First-principles data

crystal  symmetry  case  expt.  method  remark  calculated band gap [eV]
Zn3S2Se  Cm  -2.4% [100] uniaxial strain  -  GGA-PBEsol  -  1.73
zinc-blende Si0.5Ge0.5  F-43m  -  Si0.5Ge0.5 (alloy, amorphous): optical gap = 1.43 eV (film, hydrogenated a-Si,Ge:H, about 50 at.% Ge, magnetron sputtered, Tauc plot)  GGA-PBE  -  0.56
BiNbLi2O6  R3  -  -  HSE06@PBE  -  2.78
ordered Ta0.5Nb0.5Mo  Imm2  -  -  GGA-PBEsol  -  0.00
B1 lead sulfide  -  -  band gap = 0.4 eV (galena)  HSE  -  0.98
Ni4SiPd3  Pm  AFM, alternating (010) planes  -  GGA-PBE  -  0.00
magnesium oxide  -  -  band gap = 7.77 eV  vdW-DF-C09  -  4.51
cubic SrTiO3  Pm-3m  -0.75% biaxial strain in the (001) plane  unstrained SrTiO3 (Pm-3m): band gap = 3.2 eV (298 K)  GW (G₀W₀@PBE)  -  3.31
V2O2Se  I4_1md  -  -  GGA-PBEsol  -  0.00
ordered PbZr0.5Ti0.5O3  P4mm  -  -  r2SCAN0  -  3.93
GaAlN2  P3m1  -3% biaxial strain in the (0001) plane  -  HSE06@PBE  -  3.80
ordered GeS0.5Te0.5  P4/mmm  -  -  revTPSS  -  0.00
Zn3Cd2MgO6  Cm  -  -  HSE06@PBE  -  2.11
Al2ScYN4  P2/m  -1.5% biaxial strain parallel to (001), zero out-of-plane strain  -  HSEsol  doubtful: the k-points may have missed a band edge, or a crossing of bands  1.55
Y2Al5BN8  P3m1  -  -  HSE  -  2.59
Ni3CdO4  Pm-3m  -  -  GGA-PBE  -  0.00